Calculated properties

wurtzite gallium(III) nitride (space group P6₃mc), nearest-neighbor Hᵢ–Vac_Ga pair, ground-state configuration in each charge state; hybrid DFT (HSE06) (remark: not checked against measurements); (-/2-) double acceptor level above the valence band: 1.77 eV; shift per unit pressure of the (-1/-2) defect level measured from the valence band edge, ET − EV: 1 meV/GPa; ∂(E_CBM − ε(-1/-2))/∂P: 37 meV/GPa
monoclinic hafnium dioxide, substitutional vanadium on the Hf site, total magnetic moment 2 μB for q = -1 and 3 μB for q = -2; hybrid DFT (HSE06); (-/2-) double acceptor level above the valence band: 4.65 eV; (-/2-) double acceptor level below the conduction band: 1.07 eV
diamond cubic elemental silicon, Wᵢ; hybrid DFT (HSE06) (remark: a lower state may be missing; spin-orbit coupling matters here, and is left out; less sure for a partly filled d or f shell; this method missed its lab check); (+/0) donor level above the valence band: 0.38 eV; donor ionization energy (+/0): 0.76 eV [lab value: Si (Fd-3m): defect level above the valence band 0.4 eV (for W, donor, probably interstitial)]
α-Al2O3 (space group R-3c), interstitial Mo; r2SCAN with HSE06 band edges (remark: a lower state may be missing; less sure for a partly filled d or f shell; an unsure finite-size correction; the carriers may be the host's own; a charge may not be stable; the host's gap may be too narrow; the guest may have taken a host atom's site); (6+/5+) transition level above the valence band: 0.90 eV; (6+/5+) transition level below the conduction band: 7.21 eV
α-trisilicon tetranitride, Pd_Si, Wyckoff position 6c, coordinated by 4 N at an average distance of 1.74 Å; G0W0 from r2SCAN + r2SCAN relaxation energies (remark: less sure for a partly filled d or f shell; a charge may not be stable; the carriers may be the host's own; the host's gap may be too narrow; not converged with the cell's size; not checked against measurements); (2+/+) double donor level above the valence band: 0.21 eV
intralayer interstitial C in free-standing monolayer HfS₂ (1T phase); r2SCAN+rVV10 (remark: the same atoms are lower as another defect; such values missed their lab check); (2+/0) transition level above the valence band: 0.46 eV; (2+/0) transition level below the conduction band: 1.16 eV; vacuum-referenced (+2/0) charge transition level: -6.25 eV
2H-tungsten(IV) selenide (space group P6₃/mmc), Cᵢ; DD-RSH-CAM (remark: a lower state may be missing; this method missed its lab check); acceptor ionization energy (0/-): 0.82 eV; (0/-) acceptor level below the conduction band: 0.69 eV; (-/2-) double acceptor level above the valence band: 1.16 eV; (-/2-) double acceptor level below the conduction band: 0.35 eV
ZrO2 (space group Pca21), Rh on Zr's site; hybrid DFT (HSE06) (remark: less sure for a partly filled d or f shell; the host's gap may be too narrow); (-/2-) double acceptor level above the valence band: 3.57 eV; (-/2-) double acceptor level below the conduction band: 1.96 eV; (2-/3-) triple acceptor level above the valence band: 4.00 eV; (2-/3-) triple acceptor level below the conduction band: 1.53 eV
monoclinic gallia, Co_Ga, ground-state configuration in each charge state; hybrid DFT (HSE06) (remark: the spin is unsure; not checked against measurements); (+/0) donor level above the valence band: 0.95 eV; shift per unit pressure of the (+1/0) defect level measured from the valence band edge, ET − EV: 5 meV/GPa; ∂(E_CBM − ε(+1/0))/∂P: 41 meV/GPa
Al₇InN₈ (space group Cm), Mo_In, alloy with ordered site occupancies; r2SCAN with HSE06 band edges (remark: less sure for a partly filled d or f shell; the host's gap may be too narrow); (2+/+) double donor level above the valence band: 1.81 eV; (2+/+) double donor level below the conduction band: 2.72 eV; (+/0) donor level above the valence band: 3.77 eV; donor ionization energy (+/0): 0.76 eV; acceptor ionization energy (0/-): 4.34 eV; (0/-) acceptor level below the conduction band: 0.19 eV
zinc-blende carborundum, Pᵢ; hybrid DFT (HSE06) (remark: a lower state may be missing; this method missed its lab check); (+/0) donor level above the valence band: 1.84 eV; donor ionization energy (+/0): 0.39 eV
interstitial oxygen in amorphous indium gallium oxide (In:Ga = 1:2), mean value over the sites; DFT (r2SCAN) (remark: a learned potential made the glass; not checked against measurements, and a related check on crystals missed); (0/2-) transition level above the valence band: 0.74 eV